| Formula | Functional | Remark | Result | observed |
|---|---|---|---|---|
| a-Ti0.7Si0.3O2 deposited on GaN | r2SCAN with hybrid band edges | a learned potential made the glass | valence band offset (barrier for holes from GaN into Ti0.7Si0.3O2) 1.48 eV | - |
| a-Ta0.7La0.3O2.2 deposited on 4H-SiC | r2SCAN with hybrid band edges | a learned potential made the glass | valence band offset (barrier for holes from 4H-SiC into Ta0.7La0.3O2.2) 2.09 eV | - |
| Ta3Hf/a-ZrO2 stack | r2SCAN with HSE06 band edges | a learned potential made the glass; doubtful | p-type SBH 4.04 eV | - |
| Hf3Tl/a-ZrO2 stack | r2SCAN with HSE06 band edges | a learned potential made the glass; doubtful | p-type SBH 4.17 eV | - |
| AgNb/a-SiO2 stack | r2SCAN with HSE06 band edges | a learned potential made the glass; doubtful | p-type SBH 5.44 eV | - |
| a-Al0.9Ge0.1O1.55 deposited on GaN | r2SCAN with hybrid band edges | a learned potential made the glass | valence band offset (barrier for holes from GaN into Al0.9Ge0.1O1.55) 1.23 eV | - |
| amorphous Hf0.6Ba0.4O1.6 on 4H-SiC | r2SCAN with hybrid band edges | a learned potential made the glass | valence band offset (barrier for holes from 4H-SiC into Hf0.6Ba0.4O1.6) 2.05 eV | - |
| a-NbO1.52N0.65 deposited on 4H-SiC | r2SCAN with hybrid band edges | a learned potential made the glass | valence band offset (barrier for holes from 4H-SiC into NbO1.52N0.65) 1.04 eV | - |
| Ti3Cd/a-SiO2 stack | r2SCAN with HSE06 band edges | a learned potential made the glass; doubtful | p-type SBH 5.45 eV | - |
| Au(100) contact to Bi2OS2(001) | r2SCAN+rVV10 with HSE06 band edges | this method failed a lab check: a barrier's change between two metals on one substrate | p-type SBH 1.29 eV | - |
| I4/mmm TiH2(101) on P4/nmm Bi2OS2(001) | r2SCAN+rVV10 with HSE06 band edges | this method failed a lab check: a barrier's change between two metals on one substrate | p-type SBH 1.14 eV | - |
| Mg3Al/a-SiO2 stack | r2SCAN with HSE06 band edges | a learned potential made the glass; doubtful | p-type SBH 5.84 eV | - |
| a-HfO2 deposited on GaN | r2SCAN with hybrid band edges | a learned potential made the glass | valence band offset (barrier for holes from GaN into HfO2) 1.02 eV | the interface of GaN with HfO2: valence band offset 0.3 eV (in size) |
| IrNb on amorphous SiO2 | r2SCAN with HSE06 band edges | a learned potential made the glass; doubtful | p-type SBH 5.24 eV | - |
| Pt3Ca/a-ZrO2 stack | r2SCAN with HSE06 band edges | a learned potential made the glass; doubtful | p-type SBH 3.78 eV | - |
| Ag3Pt/a-SiO2 stack | r2SCAN with HSE06 band edges | a learned potential made the glass; doubtful | p-type SBH 5.25 eV | - |